| Crystal | Symmetry | Theory | Average DOS within approximately ±0.2 eV of the Fermi level [states/eV per atom] | Hill shear modulus [GPa] | E_Hill [GPa] | C11 [GPa] | C12 [GPa] | C13 [GPa] |
|---|---|---|---|---|---|---|---|---|
| rhombohedral La3S4 | R-3m | r2SCAN+rVV10 | 0.313 | 13.48 | 35.91 | 91.34 | 31.42 | 19.22 |